{"formula": "ScPd₅Zn₄", "sg": "P4/mmm, No. 123", "xc": "r²SCAN+SOC", "remark": "doubtful: it includes the strain energy of another functional's geometry", "formation energy [eV per atom]": -0.65}
{"formula": "PrB4", "sg": "P4/mbm", "xc": "MACE-MPA-0 (machine-learned potential)", "formation energy [eV per atom]": -0.56}
{"formula": "Mg2Rh3In", "sg": "P4/mmm", "xc": "PBEsol", "formation energy [eV per atom]": -0.44}
{"formula": "Ba₂CuAg₃O₄", "sg": "C2/m, No. 12", "xc": "MS2", "remark": "doubtful: it includes the strain energy of another functional's geometry", "formation energy [eV per atom]": -1.26}
{"formula": "ZrMoGe", "sg": "Pnma", "xc": "HSE06", "remark": "doubtful: it includes the strain energy of another functional's geometry", "formation energy [eV per atom]": -0.69}
{"formula": "ordered Ba₃Si₀.₅Ge₀.₅O", "sg": "I4̄2m, No. 121", "xc": "MACE-MPA-0 (machine-learned potential)", "formation energy [eV per atom]": -1.28}
{"formula": "Nb₅V₂CN₆", "sg": "P3m1, No. 156", "xc": "mBEEF", "remark": "doubtful: it includes the strain energy of another functional's geometry", "formation energy [eV per atom]": -1.03}
{"formula": "Li₂TlAsS₄", "sg": "I4̄2m, No. 121", "xc": "r²SCAN", "formation energy [eV per atom]": -0.78}
{"formula": "Ca3N2", "sg": "R-3c", "xc": "MACE-MPA-0+D3(BJ) (machine-learned potential)", "formation energy [eV per atom]": -0.95, "observed": "Ca3N2 (Ia-3): formation enthalpy -105 kcal/mol (298 K)"}
{"formula": "Ge₄C", "sg": "C2/m, No. 12", "xc": "PBEsol", "formation energy [eV per atom]": 0.37}
{"formula": "ordered Zr₁.₅Ti₀.₅V₃Ir", "sg": "R3m, No. 160", "xc": "r²SCAN+SOC", "formation energy [eV per atom]": -0.47}
{"formula": "Na₂Te₂AsPO₁₀", "sg": "P1, No. 1", "xc": "PBEsol", "formation energy [eV per atom]": -1.65}